gas-phase dissociation GeF4(thf) → GeF3(thf) + F, thf: tetrahydrofuran by ωB97M-V//ωB97X-D3(BJ) (remark: not checked against measurements) -> ΔE_diss(0 K) 5.24 eV
alpha-quartz SiO2 (P3221), Ga on Si's site next to interstitial H, net spin 1 μB at charge -1 and 0 μB at charge -2, in a metastable form at charge -1 by HISS (remark: one charge is never the lowest (negative U); the pair isn't bound at some charges; one vibration describes it poorly; the carrier moves to other atoms on the way, and a lower barrier may exist; such barriers missed their lab check, and real ones can be far lower) -> Eb (Marcus), hole capture, q = -2 1.37 eV
N-doped amorphous In-Zn-O (one N_O, In:Zn = 1:3), O site initially coordinated by four Zn (1.92, 1.96, 1.99, 2.02 Å), Fermi level at the CBM, chemical potentials from ½N2 and ½O2 by HSE06 (remark: a learned potential made the glass; not checked against measurements, and a related check on crystals missed; a single hole may be bound too weakly; one site in one model) -> formation energy at charge 0 4.70 eV
alpha-ThSi2-type lanthanum disilicide (I41/amd), r2SCAN-relaxed structure by HSE06 -> ρ₀λ product along a (constant mean free path approximation) 13.8 ×10⁻¹⁶ Ω m², ρ₀λ product along c (constant mean free path approximation) 17.0 ×10⁻¹⁶ Ω m², product of bulk resistivity and electron mean free path ρ0λ (constant λ, conductivity averaged over directions) 14.7 ×10⁻¹⁶ Ω m²